Formula & Symmetry & System & Method & Remark & Calculated band gap E_g [eV] & measured \\
\hline
calcium oxide (CaO) & P63/mmc & +1.5% (0001) biaxial strain, out-of-plane dimension fixed & WC & - & 3.05 & unstrained CaO (rocksalt, Fm-3m): band gap 6.9 eV \\
AlBNP & Pmc21 & biaxially strained by +3% in the (001) plane & DFT-HSE06 & - & 1.14 & - \\
MgCu2GeSe4 & I-42m & -3% uniaxial strain along [001] & GW (G0W0@HSE06) & - & 1.32 & - \\
SrRuCdH6 & Cm & - & DFT-PBEsol & doubtful: it relaxed to a cell whose proportions differ from the given one's by over 8% & 2.30 & - \\
NaAgS & Cmme & - & WC & - & 2.08 & - \\
In5NAs4 & Imm2 & - & DFT-PBEsol & - & 0.00 & - \\
MoPt2Cu & Pmmm & - & DFT (LDA) & - & 0.00 & - \\
KNa2POS3 & Cm & biaxially strained by +4.5% in the (001) plane & DFT (LDA) & - & 2.90 & - \\
Al3P2As & Pmn21 & lattice parameters set to Ga3P2As values & DFT-HSE06 & - & 1.94 & - \\
Ti2ZnGe & I4/mmm & - & HSE12 & - & 0.00 & - \\
GaAlB2P4 & Pm & - & DFT-HSE06 & - & 1.24 & - \\
SrCu2O2 & I41/amd & +2% uniaxial strain along [001], other dimensions held & DFT-HSE06 & - & 3.21 & unstrained SrCu2O2 (I41/amd): band gap 3.3 eV (298 K) \\
CoSnCl5F & P1 & - & HISS & - & 4.28 & - \\
Lu3ScIn4 & I4/mmm & - & optPBE-vdW & - & 0.00 & - \\
Ti2PdAl8 & P4/mmm & - & DFT-HSE06 & - & 0.00 & - \\
LiCd2AlSe4 & I-4 & P = 4 GPa & DFT-PBEsol & - & 1.87 & - \\